First-principles data

Compound  System  Functional  Remark  CTL (+1/0) referenced to the valence band edge, cell volume changed hydrostatically by -1.5% [eV]  CTL (+1/0) referenced to the valence band edge, cell volume changed hydrostatically by +1.5% [eV]  Thermodynamic transition level ε(+1/0) relative to the valence band maximum under -2% biaxial strain in the (001) plane [eV]  Thermodynamic transition level ε(+1/0) relative to the valence band maximum under +2% biaxial strain in the (001) plane [eV]  ε(+1/0) − E_VBM for the lowest-energy orientation under [100] uniaxial stress at -1% strain [eV]  ε(+1/0) − E_VBM for the lowest-energy orientation under [100] uniaxial stress at +1% strain [eV]
α-aluminium oxide  Ge-for-Al substitution next to a Ca-for-Al substitution, lowest-energy configuration for each charge state  HSE  the supercell may bias an open shell's anisotropy; not checked against measurements  0.686  0.717  0.698  0.504  0.719  0.695